formula	space group	case	theory	remark	result	experiment
Mg₂Si	Fm3̄m	-	GGA-PBEsol	-	photon energy at which the absorption coefficient reaches 10 μm⁻¹ 1.940 eV; R at 589 nm 56.95 %; real refractive index (589 nm) 6.914; 589 nm extinction coefficient 1.269; 193 nm extinction coefficient 2.043	refractive index 4 (at 550 nm, approximate value)
Cd₄ZrTiO₈	P222₁	-	GGA-PBEsol	-	photon energy at which the absorption coefficient reaches 10 μm⁻¹ 2.916 eV; R at 589 nm 19.16 %; real refractive index (589 nm) 2.557; 589 nm extinction coefficient 0.015; real refractive index (193 nm) 1.985; 193 nm extinction coefficient 1.064	-
triclinic RuP₄	-	-	B3LYP	-	photon energy at which the absorption coefficient reaches 10 μm⁻¹ 2.916 eV; R at 589 nm 34.90 %; real refractive index (589 nm) 3.887; 589 nm extinction coefficient 0.000; real refractive index (193 nm) 2.825; 193 nm extinction coefficient 3.073	-
SnSiC4N8	P-43m	-	GGA-PBEsol	-	photon energy at which the absorption coefficient reaches 10 μm⁻¹ 4.601 eV; R at 589 nm 6.781 %; real refractive index (589 nm) 1.704; 589 nm extinction coefficient 0.000; real refractive index (193 nm) 0.934; 193 nm extinction coefficient 1.008	-
Ca₃V₂O₈	R3̄m	-	r²SCAN	-	photon energy at which the absorption coefficient reaches 10 μm⁻¹ 4.149 eV; R at 589 nm 13.67 %; real refractive index (589 nm) 2.173; 589 nm extinction coefficient 0.000; real refractive index (193 nm) 2.011; 193 nm extinction coefficient 1.043	Ca3V2O8 (R3c): refractive index 1.89 (single crystal)
Os₂SiGe	P2₁	-	GGA-PBEsol	-	photon energy at which the absorption coefficient reaches 10 μm⁻¹ 0.897 eV; R at 589 nm 48.77 %; real refractive index (589 nm) 4.718; real refractive index (193 nm) 3.074; 193 nm extinction coefficient 2.950	-
LaCuS2	R-3m	-	GGA-PBEsol	-	photon energy at which the absorption coefficient reaches 10 μm⁻¹ 2.528 eV; R at 589 nm 22.84 %; real refractive index (589 nm) 2.831; 589 nm extinction coefficient 0.001; real refractive index (193 nm) 1.786; 193 nm extinction coefficient 1.827	-
α-cristobalite SiO2	P41212	neutral Si vacancy, 24-atom cell	GGA-PBEsol	-	photon energy at which the absorption coefficient reaches 10 μm⁻¹ 1.432 eV; R at 589 nm 16.51 %; real refractive index (589 nm) 1.078; 589 nm extinction coefficient 0.920; real refractive index (193 nm) 1.640; 193 nm extinction coefficient 0.020	-
Mn₃WO₆	R3̄	-	GGA-PBEsol	not the ground state	photon energy at which the absorption coefficient reaches 10 μm⁻¹ 0.957 eV; real refractive index (589 nm) 1.882; real refractive index (193 nm) 2.054	-
Cu₂HgSiSe₂Te₂	Aem2	-	TASK	-	photon energy at which the absorption coefficient reaches 10 μm⁻¹ 1.716 eV; R at 589 nm 34.21 %; real refractive index (589 nm) 3.162; 589 nm extinction coefficient 1.379; real refractive index (193 nm) 2.119; 193 nm extinction coefficient 1.596	-
Ru₂OsP₁₂	P1	-	r²SCAN	-	photon energy at which the absorption coefficient reaches 10 μm⁻¹ 2.045 eV; R at 589 nm 43.28 %; real refractive index (589 nm) 4.777; 589 nm extinction coefficient 0.560; real refractive index (193 nm) 2.185; 193 nm extinction coefficient 2.990	-
Pd₂SiGeSe₆	Cm	-	rev-vdW-DF2	-	photon energy at which the absorption coefficient reaches 10 μm⁻¹ 1.496 eV; R at 589 nm 43.89 %; real refractive index (589 nm) 4.202; 589 nm extinction coefficient 1.701; real refractive index (193 nm) 1.793; 193 nm extinction coefficient 1.833	-
PdSiSe₃	C2/m	-	mTASK	-	photon energy at which the absorption coefficient reaches 10 μm⁻¹ 2.191 eV; R at 589 nm 29.60 %; real refractive index (589 nm) 3.358; 589 nm extinction coefficient 0.295; real refractive index (193 nm) 2.588; 193 nm extinction coefficient 1.289	-
InSb₂O₄Cl	P4/mmm	-	GGA-PBEsol	-	photon energy at which the absorption coefficient reaches 10 μm⁻¹ 3.158 eV; R at 589 nm 21.78 %; real refractive index (589 nm) 2.747; 589 nm extinction coefficient 0.087; real refractive index (193 nm) 1.831; 193 nm extinction coefficient 1.871	-
Se2Te	C2	-	r2SCAN+rVV10	doubtful	photon energy at which the absorption coefficient reaches 10 μm⁻¹ 1.212 eV	-
double perovskite NaMgLaTeO₆	-	-	r²SCAN	-	photon energy at which the absorption coefficient reaches 10 μm⁻¹ 4.889 eV; R at 589 nm 10.33 %; real refractive index (589 nm) 1.947; 589 nm extinction coefficient 0.000; real refractive index (193 nm) 2.109; 193 nm extinction coefficient 0.422	-
Rh4Bi3PS4	R3	-	WC	-	photon energy at which the absorption coefficient reaches 10 μm⁻¹ 0.998 eV; R at 589 nm 51.11 %; real refractive index (589 nm) 4.119; 589 nm extinction coefficient 2.738; real refractive index (193 nm) 1.645; 193 nm extinction coefficient 1.739	-
Cs₂NiBrCl₅	I4mm	iodine atom occupying a chlorine lattice site (site 1 of 2), x_I = 20%	DFT-LDA	-	photon energy at which the absorption coefficient reaches 10 μm⁻¹ 0.990 eV; real refractive index (193 nm) 2.359; 193 nm extinction coefficient 0.362	-
MgAg2GeSe4	C2	-	mBJ	-	photon energy at which the absorption coefficient reaches 10 μm⁻¹ 2.209 eV; R at 589 nm 24.96 %; real refractive index (589 nm) 2.969; 589 nm extinction coefficient 0.269; real refractive index (193 nm) 2.533; 193 nm extinction coefficient 1.707	-
RhAsS	P2₁3	-	HSE	-	photon energy at which the absorption coefficient reaches 10 μm⁻¹ 2.518 eV; R at 589 nm 38.69 %; real refractive index (589 nm) 4.291; 589 nm extinction coefficient 0.001; real refractive index (193 nm) 2.148; 193 nm extinction coefficient 2.169	-
MgBe₃Ge₄P₈	C2	-	GW (G₀W₀@r2SCAN)	-	photon energy at which the absorption coefficient reaches 10 μm⁻¹ 3.091 eV; R at 589 nm 28.39 %; real refractive index (589 nm) 3.281; 589 nm extinction coefficient 0.004; real refractive index (193 nm) 2.151; 193 nm extinction coefficient 2.952	-
Ag₂AlGaSSe₃	P1	-	r²SCAN	-	photon energy at which the absorption coefficient reaches 10 μm⁻¹ 2.765 eV; R at 589 nm 23.44 %; real refractive index (589 nm) 2.866; 589 nm extinction coefficient 0.168; real refractive index (193 nm) 2.347; 193 nm extinction coefficient 1.798	-
Na₂LiBiO₄	Fmmm	-	r²SCAN	-	photon energy at which the absorption coefficient reaches 10 μm⁻¹ 2.613 eV; R at 589 nm 17.72 %; real refractive index (589 nm) 2.417; 589 nm extinction coefficient 0.274; real refractive index (193 nm) 1.916; 193 nm extinction coefficient 0.892	-
Cs4RhO4	C2/m	-	SCAN	-	photon energy at which the absorption coefficient reaches 10 μm⁻¹ 1.991 eV; R at 589 nm 22.71 %; real refractive index (589 nm) 2.621; 589 nm extinction coefficient 0.674; real refractive index (193 nm) 1.895; 193 nm extinction coefficient 0.772	-
SrCdH₄F₈	F222	-	TPSSh	-	photon energy at which the absorption coefficient reaches 10 μm⁻¹ 8.110 eV; R at 589 nm 2.838 %; real refractive index (589 nm) 1.405; 589 nm extinction coefficient 0.000; real refractive index (193 nm) 1.497; 193 nm extinction coefficient 0.000	-
BaSrSn₃O₈	Cm	-	GGA-PBEsol	-	photon energy at which the absorption coefficient reaches 10 μm⁻¹ 3.857 eV; R at 589 nm 12.31 %; real refractive index (589 nm) 2.081; 589 nm extinction coefficient 0.000; real refractive index (193 nm) 2.338; 193 nm extinction coefficient 0.689	-
FeRuAl6	Pmn21	-	B1WC	-	photon energy at which the absorption coefficient reaches 10 μm⁻¹ 1.588 eV; R at 589 nm 44.44 %; real refractive index (589 nm) 4.657; 589 nm extinction coefficient 1.237; real refractive index (193 nm) 1.588; 193 nm extinction coefficient 2.836	-
CaP	P6̄2m	-	GGA-PBEsol	-	photon energy at which the absorption coefficient reaches 10 μm⁻¹ 1.690 eV; R at 589 nm 30.30 %; real refractive index (589 nm) 3.233; 589 nm extinction coefficient 0.797; real refractive index (193 nm) 1.553; 193 nm extinction coefficient 1.615	-
TeSeO₄	Pmc2₁	-	mTASK	-	photon energy at which the absorption coefficient reaches 10 μm⁻¹ 5.160 eV; R at 589 nm 10.59 %; real refractive index (589 nm) 1.965; 589 nm extinction coefficient 0.000; real refractive index (193 nm) 2.290; 193 nm extinction coefficient 0.971	-
Si2Sb2TeS5	P1	-	rev-vdW-DF2	-	photon energy at which the absorption coefficient reaches 10 μm⁻¹ 1.686 eV; R at 589 nm 44.40 %; real refractive index (589 nm) 4.605; 589 nm extinction coefficient 1.308; real refractive index (193 nm) 1.726; 193 nm extinction coefficient 1.950	-
Ca₉TeSe₂C₉	P6̄2m	-	rSCAN	-	photon energy at which the absorption coefficient reaches 10 μm⁻¹ 2.252 eV; R at 589 nm 26.16 %; real refractive index (589 nm) 3.092; 589 nm extinction coefficient 0.064; real refractive index (193 nm) 2.078; 193 nm extinction coefficient 1.617	-
rock-salt CdO	-	-	mBEEF	-	photon energy at which the absorption coefficient reaches 10 μm⁻¹ 2.342 eV; R at 589 nm 19.43 %; real refractive index (589 nm) 2.509; 589 nm extinction coefficient 0.378; real refractive index (193 nm) 2.015; 193 nm extinction coefficient 0.702	refractive index 2.49 (monteponite (halite type), at 589 nm)